Q: What does PBEsol give for Sr<sub>2</sub>Ca<sub>2</sub>SbBiO (I4mm) (uniaxial strain ∥ [001]: +2%) (remark: doubtful: two programs disagree under PBEsol)?
A: The mean electronic relative permittivity is 9.578 and the long-wavelength refractive index (mean over directions) is 3.095.

Q: What does r²SCAN give for La<sub>6</sub>N<sub>2</sub>O<sub>2</sub>SeS<sub>3</sub> (Cm)?
A: The mean electronic relative permittivity is 5.666 and the long-wavelength refractive index (mean over directions) is 2.380.

Task: estimate the r²SCAN result for sodium bifluoride (NaHF<sub>2</sub>) (Pnnm).
Answer: mean electronic relative permittivity 1.740 and long-wavelength refractive index (mean over directions) 1.319
When NaHF2 (R-3m) is measured, the refractive index is 1.331 (at 589 nm, greatest principal value).

Q: What does PBEsol give for Ba2Ac2O4IBr (Amm2)?
A: The mean electronic relative permittivity is 4.232 and the long-wavelength refractive index (mean over directions) is 2.057.

Task: estimate the PBEsol result for NbScSrBaO<sub>6</sub> (Cm).
Answer: mean electronic relative permittivity 5.115 and long-wavelength refractive index (mean over directions) 2.262

Task: estimate the r²SCAN+D3(BJ) result for Mg4AsPN6 (Cm).
Answer: mean electronic relative permittivity 4.160 and long-wavelength refractive index (mean over directions) 2.040

Task: estimate the r²SCAN+D3(BJ) result for Al<sub>2</sub>Sr<sub>3</sub>As<sub>4</sub> (C2/c) (+1.5% biaxial strain parallel to (100)).
Answer: mean electronic relative permittivity 7.970 and long-wavelength refractive index (mean over directions) 2.823

Task: estimate the r²SCAN result for TlK<sub>2</sub>NaBr<sub>4</sub> (Cmmm).
Answer: mean electronic relative permittivity 2.976 and long-wavelength refractive index (mean over directions) 1.725